Q: What does r²SCAN give for Ti2Pd5Cu (space group I4/mmm, tetragonal)?
A: The plasma frequency is 2.86 eV, the rms Fermi velocity is 2.68 ×10⁵ m/s, the resistivity times mean free path is 18.3 ×10⁻¹⁶ Ω m², the lowest plasma frequency is 2.71 eV, the highest plasma frequency is 3.13 eV and the resistivity times mean free path along best axis is 15.1 ×10⁻¹⁶ Ω m².

Task: estimate the r²SCAN result for CaTiIr2 (space group P4/mmm).
Answer: plasma frequency 5.40 eV, rms Fermi velocity 7.42 ×10⁵ m/s, resistivity times mean free path 12.9 ×10⁻¹⁶ Ω m², lowest plasma frequency 5.10 eV, highest plasma frequency 5.95 eV and resistivity times mean free path along best axis 9.71 ×10⁻¹⁶ Ω m²

Task: estimate the r²SCAN result for ordered Au3In0.5Al1.5 (space group P21/m, monoclinic).
Answer: plasma frequency 5.04 eV, rms Fermi velocity 7.83 ×10⁵ m/s, resistivity times mean free path 16.2 ×10⁻¹⁶ Ω m², lowest plasma frequency 4.08 eV, highest plasma frequency 5.51 eV and resistivity times mean free path along best axis 14.0 ×10⁻¹⁶ Ω m²

Q: What does r²SCAN give for Ti6Rh5Cu (space group Immm, orthorhombic)?
A: The plasma frequency is 3.48 eV, the rms Fermi velocity is 2.64 ×10⁵ m/s, the resistivity times mean free path is 12.6 ×10⁻¹⁶ Ω m², the lowest plasma frequency is 2.79 eV, the highest plasma frequency is 4.45 eV and the resistivity times mean free path along best axis is 8.32 ×10⁻¹⁶ Ω m².

Task: estimate the r²SCAN result for YFe7Co5 (space group Imm2, orthorhombic).
Answer: plasma frequency 4.12 eV, rms Fermi velocity 3.70 ×10⁵ m/s, resistivity times mean free path 14.6 ×10⁻¹⁶ Ω m², lowest plasma frequency 3.94 eV, highest plasma frequency 4.42 eV and resistivity times mean free path along best axis 12.8 ×10⁻¹⁶ Ω m²

Task: estimate the r2SCAN+U result for Sr3La2CoFe4O15 (space group R-3m, rhombohedral).
Answer: plasma frequency 2.35 eV, rms Fermi velocity 5.08 ×10⁵ m/s, resistivity times mean free path 47.8 ×10⁻¹⁶ Ω m², lowest plasma frequency 2.30 eV, highest plasma frequency 2.45 eV and resistivity times mean free path along best axis 46.0 ×10⁻¹⁶ Ω m²

Task: estimate the r²SCAN result for Mg14ZrAl (space group Amm2, orthorhombic).
Answer: plasma frequency 3.96 eV, rms Fermi velocity 5.23 ×10⁵ m/s, resistivity times mean free path 18.1 ×10⁻¹⁶ Ω m², lowest plasma frequency 3.38 eV, highest plasma frequency 4.24 eV and resistivity times mean free path along best axis 16.7 ×10⁻¹⁶ Ω m²

Task: estimate the r²SCAN result for CoRuAl2 (space group Fm-3m).
Answer: plasma frequency 5.21 eV, rms Fermi velocity 6.90 ×10⁵ m/s and resistivity times mean free path 12.9 ×10⁻¹⁶ Ω m²

Task: estimate the r2SCAN+rVV10 result for PtSbTe4 (space group P2/m, monoclinic).
Answer: plasma frequency 3.70 eV, rms Fermi velocity 6.19 ×10⁵ m/s, resistivity times mean free path 23.5 ×10⁻¹⁶ Ω m², lowest plasma frequency 3.24 eV, highest plasma frequency 4.03 eV and resistivity times mean free path along best axis 19.7 ×10⁻¹⁶ Ω m²

Q: What does r²SCAN give for ScTi3Sn2C2 (space group P3m1, trigonal)?
A: The plasma frequency is 3.96 eV, the rms Fermi velocity is 4.98 ×10⁵ m/s, the resistivity times mean free path is 16.6 ×10⁻¹⁶ Ω m², the lowest plasma frequency is 2.51 eV, the highest plasma frequency is 4.51 eV and the resistivity times mean free path along best axis is 13.2 ×10⁻¹⁶ Ω m².

Q: What does r²SCAN give for NiPt5 (space group C2/m, monoclinic)?
A: The plasma frequency is 6.29 eV, the rms Fermi velocity is 5.01 ×10⁵ m/s, the resistivity times mean free path is 7.17 ×10⁻¹⁶ Ω m², the lowest plasma frequency is 5.16 eV, the highest plasma frequency is 7.27 eV and the resistivity times mean free path along best axis is 5.53 ×10⁻¹⁶ Ω m².

Q: What does r2SCAN+rVV10 give for Ba3NbP4 (space group Pnma, orthorhombic)?
A: The plasma frequency is 1.30 eV, the rms Fermi velocity is 3.99 ×10⁵ m/s, the resistivity times mean free path is 124 ×10⁻¹⁶ Ω m², the lowest plasma frequency is 0.17 eV, the highest plasma frequency is 2.24 eV and the resistivity times mean free path along best axis is 42.2 ×10⁻¹⁶ Ω m².